Calculated properties

[r²SCAN] Li2CeTmSe4 [P2/m, no. 10]: effective electron mass along c* = 0.55 m₀, electron effective mass along b = 0.63 m₀, me* along a = 0.74 m₀
[r2SCAN+U] Bi2FeGaO6 [P21/c, no. 14]: conduction-band effective mass at 17° from the normal to the (001) plane = 8.8 m₀, electron effective mass along b = 13 m₀, effective mass of electrons at an angle of 17° to the crystallographic a axis = 16 m₀
[r2SCAN+rVV10] C12H12FeO6 [P21/c]: effective electron mass m*e (∥ [10−1]) = 0.38 m₀, electron effective mass along b = 2.1 m₀, conduction-band effective mass at 28° from the normal to the (001) plane = 10 m₀
[r²SCAN] CuIrS2 [P21/m, no. 11]: electron effective mass at 7° from the normal to the bc plane = 0.47 m₀, effective mass of electrons in the plane perpendicular to that direction = 0.38 m₀
[r2SCAN+rVV10] CsLiY2S4 [Cmcm]: me* along a = 0.30 m₀, electron effective mass along b = 0.86 m₀, electron effective mass along [001] = 1.6 m₀
[r2SCAN+U] CsK2Mn(PO4)2 [C2/m]: effective electron mass at 13° to the [101] direction = 26 m₀, electron effective mass along b = 43 m₀
[r2SCAN+U] Ca3ZnMnO6 [R-3c, no. 167]: me* in the ab plane = 4.9 m₀, electron effective mass along [001] = 5.5 m₀
[r²SCAN] ThP4O12 [P-1, no. 2]: effective mass of electrons at an angle of 2° to the crystallographic a axis = 49 m₀
[r2SCAN+rVV10] TlSbO3 [P6322]: me* in the ab plane = 2.6 m₀, electron effective mass along [001] = 0.96 m₀
[r²SCAN] LiAgHfSe3 [P21/m, no. 11]: electron effective mass along b = 0.42 m₀, me* along a = 2.5 m₀
[r2SCAN+rVV10] LaNdH2I4 [P-6m2, no. 187]: me* in the ab plane = 1.6 m₀, electron effective mass along [001] = 3.1 m₀
[r2SCAN+U] RbCa2CeCl8 [P2/m, no. 10]: effective electron mass at 2° to the [10−1] direction = 32 m₀
[r²SCAN] La2US5 [Pnma, no. 62]: electron effective mass along b = 0.92 m₀, me* along a = 1.2 m₀, electron effective mass along [001] = 1.5 m₀
[r2SCAN+rVV10] W3MoS8 [P-6m2, no. 187]: me* in the ab plane = 0.48 m₀, electron effective mass along [001] = 29 m₀
[r2SCAN+rVV10] C4H9FNO3P [P212121]: electron effective mass along [001] = 0.96 m₀, electron effective mass along b = 1.1 m₀, me* along a = 1.1 m₀
[r²SCAN] AlH2P3O10 [P21/c, no. 14]: effective mass mn* for electrons 13° away from the c axis = 0.50 m₀, electron effective mass along b = 0.54 m₀, electron effective mass at 13° from the normal to the bc plane = 0.55 m₀